DFT results

With HSE06, we obtain for a Ta substitutional (Ta_Si) in diamond cubic Si (ground-state structure at each charge state q) an isotropic elastic dipole in charge state -1 with the Fermi level at the VBM (positive for lattice expansion) of 6.0 eV.

Calculations on Ni on Mo's site in Mo (Im-3m) with PBEsol (remark: this method missed its lab check) yield a one third of the trace of the isotropic elastic dipole tensor, Tr(P)/3 (positive if the defect expands the lattice) of -7.1 eV.

With r2SCAN, we obtain for Si on Al's site in B2 RuAl (Pm-3m) (remark: not checked against measurements) a one third of the trace of the isotropic elastic dipole tensor, Tr(P)/3 (positive if the defect expands the lattice) of -3.2 eV.

Calculations on Re on Cu's site in Cu (Fm-3m) with r2SCAN (remark: the same calculation in PBEsol missed its lab check) yield a one third of the trace of the isotropic elastic dipole tensor, Tr(P)/3 (positive if the defect expands the lattice) of 4.6 eV.

Calculations on a Si substitutional (Si_C) in C (Fd3̄m) (ground-state structure at each charge state q) with DD-r2SCAN yield an isotropic elastic dipole in charge state 0 (positive for lattice expansion) of 26.1 eV.

Calculations on interstitial Pd in zinc-blende SiGe (F-43m) (an ordered alloy, in the lowest form on its migration path) with HSE06 (remark: not checked against measurements) yield an isotropic elastic dipole in charge state 0 (positive for lattice expansion) of 5.3 eV.

With PBEsol, we obtain for Cu replacing Co (Cu_Co) in fluorite-type CoSi₂ (remark: not checked against measurements) a one third of the trace of the isotropic elastic dipole tensor, Tr(P)/3 (positive if the defect expands the lattice) of 3.9 eV.

With PBEsol, we obtain for a B interstitial (Bᵢ) in Rh (Fm3̄m) (ground-state configuration along the migration path) (remark: this method missed its lab check) a one third of the trace of the isotropic elastic dipole tensor, Tr(P)/3 (positive if the defect expands the lattice) of 15.9 eV.

With r2SCAN, we obtain for the In vacancy (V_In) in zinc-blende InP (ground-state structure at each charge state q) an isotropic elastic dipole in charge state -3 with the Fermi level at the VBM (positive for lattice expansion) of -8.7 eV.

Calculations on Li on Al's site in B2 NiAl (Pm-3m) with RPBE (remark: not checked against measurements) yield a one third of the trace of the isotropic elastic dipole tensor, Tr(P)/3 (positive if the defect expands the lattice) of -1.1 eV.

Calculations on P on Al's site in Al (Fm-3m) with r2SCAN (remark: the same calculation in PBEsol missed its lab check) yield a one third of the trace of the isotropic elastic dipole tensor, Tr(P)/3 (positive if the defect expands the lattice) of -1.2 eV.

With PBEsol, we obtain for Cd on Ta's site in Ta (Im-3m) (remark: this method missed its lab check) a one third of the trace of the isotropic elastic dipole tensor, Tr(P)/3 (positive if the defect expands the lattice) of 2.0 eV.

Calculations on interstitial N in Au (Fm-3m) (in the lowest form on its migration path) with RPBE (remark: the same calculation in PBEsol missed its lab check) yield a one third of the trace of the isotropic elastic dipole tensor, Tr(P)/3 (positive if the defect expands the lattice) of 11.1 eV.

With DD-r2SCAN, we obtain for Rh replacing Si (Rh_Si) in beta-SiC (ground-state structure at each charge state q) (remark: not checked against measurements) an isotropic elastic dipole in charge state +1 with the Fermi level at the VBM (positive for lattice expansion) of 6.2 eV.

Calculations on P replacing Ti (P_Ti) in rock-salt TiN with PBEsol (remark: not checked against measurements) yield a one third of the trace of the isotropic elastic dipole tensor, Tr(P)/3 (positive if the defect expands the lattice) of -3.5 eV.

Calculations on an In substitutional (In_Ge) in Ge-I (ground-state structure at each charge state q) with r2SCAN yield an isotropic elastic dipole in charge state -1 with the Fermi level at the VBM (positive for lattice expansion) of 5.1 eV.

With RPBE, we obtain for a Mo substitutional (Mo_Ni) in Ni (Fm3̄m) (remark: this method missed its lab check) a one third of the trace of the isotropic elastic dipole tensor, Tr(P)/3 (positive if the defect expands the lattice) of 4.8 eV.

With r2SCAN, we obtain for Sn replacing Mg (Sn_Mg) in periclase (MgO) (ground-state structure at each charge state q) (remark: not checked against measurements) an isotropic elastic dipole in charge state 0 (positive for lattice expansion) of 18.1 eV.

Calculations on a La interstitial (Laᵢ) in cubic GaAs (ground-state configuration along the migration path) with HSE06 (remark: the same calculation in r2SCAN missed its lab check) yield an isotropic elastic dipole in charge state +3 with the Fermi level at the VBM (positive for lattice expansion) of 21.4 eV.

Calculations on C replacing As (C_As) in zinc-blende AlAs (F4̄3m) (ground-state structure at each charge state q) with r2SCAN (remark: not checked against measurements) yield an isotropic elastic dipole in charge state -1 with the Fermi level at the VBM (positive for lattice expansion) of -13.6 eV.